When monoclinic CsAlTaSi<sub>2</sub>N<sub>5</sub> (Cm) is calculated with r2SCAN meta-GGA, the energy of formation is -1.18 eV/atom.
When orthorhombic HfTaP<sub>2</sub> (Pmmn) is calculated with r2SCAN meta-GGA, the energy of formation is -1.02 eV/atom.
When orthorhombic Ca<sub>6</sub>AlSi<sub>2</sub> (Pnma) is calculated with r2SCAN meta-GGA, the energy of formation is -0.40 eV/atom.
We ran r²SCAN+rVV10 on trigonal TlBaMg<sub>2</sub>VO<sub>4</sub>(PO<sub>4</sub>)<sub>2</sub> (P-3) and found that its energy of formation is -2.55 eV/atom.
We ran r2SCAN meta-GGA on cubic perovskite SrVO<sub>3</sub> and found that its energy of formation is -3.04 eV/atom.
When monoclinic Ga<sub>5</sub>SbAs<sub>4</sub> (P2<sub>1</sub>) is calculated with r²SCAN+rVV10, the energy of formation is -0.37 eV/atom.
When triclinic Ba<sub>7</sub>LaMnNb<sub>15</sub>O<sub>48</sub> (P1) is calculated with r2SCAN meta-GGA, the energy of formation is -3.08 eV/atom.
We ran r2SCAN meta-GGA on LuHf2N2 (R-3m) and found that its energy of formation is -1.63 eV/atom.
We ran r2SCAN meta-GGA on orthorhombic CsLaTa<sub>2</sub>O<sub>7</sub> (Pmc2<sub>1</sub>) and found that its energy of formation is -3.22 eV/atom.
When monoclinic Os<sub>3</sub>As<sub>2</sub>S<sub>4</sub> (P2<sub>1</sub>) is calculated with r2SCAN meta-GGA, the energy of formation is -0.40 eV/atom.
We ran r2SCAN meta-GGA on triclinic KNa<sub>7</sub>Ba<sub>4</sub>Mg<sub>4</sub>(PO<sub>4</sub>)<sub>8</sub> (P1) and found that its energy of formation is -2.79 eV/atom.
When triclinic Ba<sub>10</sub>LaMoSn<sub>4</sub>P<sub>12</sub> (P1) is calculated with r²SCAN+rVV10, the energy of formation is -1.00 eV/atom.
We ran r2SCAN meta-GGA on trigonal AlSiCN (P3m1) and found that its energy of formation is -0.93 eV/atom.
We ran r²SCAN+rVV10 on monoclinic AgCdAlTe<sub>3</sub> (Cm) and found that its energy of formation is -0.42 eV/atom.
When trigonal ZnThN<sub>2</sub> (P3m1) is calculated with HSE06 hybrid DFT, the energy of formation is -0.91 eV/atom.
When monoclinic Ca<sub>3</sub>MoRe<sub>4</sub>O<sub>20</sub> (Cc) is calculated with r2SCAN meta-GGA, the energy of formation is -2.26 eV/atom.